A freestanding sheet of ScTaS4 [P2/m] (3L) was studied in rev-vdW-DF2, where its E_vac − E_VBM equals 6.19 eV.

Within B1WC, Ag2HgSiSe2Te2 [C2] is found to have a computed widest gap in the density of states around EF of 0.889 eV and a computed E_gap (HOMO-LUMO) of 0.889 eV.

SrCaMg4O6 [C2/m] was studied in r²SCAN, where its θD^el equals 647.2 K.

Within vdW-DF2, P substituting for S (site 1 of 8) in Hf2ZrNbS8 [P3m1] (1 in 24) is found to have a D(E) averaged from about 0.4 eV below to about 0.4 eV above EF of 0.304 states/eV per atom.

Within PET-MAD-S 1.6+D3(BJ) (machine-learned potential), the ZrSnO4 (100) surface [I-4m2] (9.9 Å thick film) is found to have a surface energy of 1.38 J/m2.

Within HSE, a neutral vacancy on the platinum sublattice (V_Pt) (next to 4 Ga and 8 Pt) in TaPt6Ga [P4/mmm] (32-atom simulation cell, with respect to the elemental phases) (remark: doubtful: it includes the strain energy of another functional's geometry) is found to have a ΔEf of 1.56 eV.

Within N12, Ti5Pd3 [P4/mmm] (remark: doubtful: it includes the strain energy of another functional's geometry) is found to have a ΔHf of -0.40 eV/atom.

Within GGA-PBEsol, Cs2UI6 [P-3m1] (remark: doubtful: the run may have ended in a false, metastable or unconverged electronic or spin state) is found to have a D(E) averaged from about 0.2 eV below to about 0.2 eV above EF of 1.186 states/eV per atom.

Within HSE, the A15 Mo (001) surface (3.1 Å thick film) is found to have a work function Φ of 4.22 eV. In the lab, Mo (Im-3m) shows a work function of 4.5 eV (single crystal, (001) face, thermionic emission).

La2FeAlC [P4/mmm] was studied in GGA-PBEsol, where its D(E) averaged from about 0.4 eV below to about 0.4 eV above EF equals 0.710 states/eV per atom, its degree of spin polarisation around EF equals -1.24 %, its G_Hill equals 41.10 GPa, its Hill Young's modulus EH equals 106.8 GPa, its single-crystal elastic constant C11 equals 169.3 GPa and its single-crystal elastic constant C12 equals 28.79 GPa.

Cs2In2As2O [C2/m] was studied in MACE-MPA-0 (machine-learned potential), where its volume per atom equals 30.6 Å³/atom.

Within GFN1-xTB (tight binding), a neutral native sulfur interstitial (S_i) in Zr3NbS8 [R-3m] (calculated in a cell of 24 atoms) is found to have a D(E) averaged from about 0.4 eV below to about 0.4 eV above EF of 0.705 states/eV per atom.